Calculated properties

r2SCAN meta-GGA predicts that B4Al3NAs6 (R3m) has a theoretical density of 4.233 g/cm^3, a mean nearest-neighbor separation of 2.076 Å, a lattice parameter a of 3.579 Å, a c-axis length of 62.35 Å and a first-shell ⟨d⟩ at the B site of 2.083 Å.
vdW-DF-C09 predicts that BaZn2P2 (P-3m1) has an E_f of -0.67 eV atom⁻¹.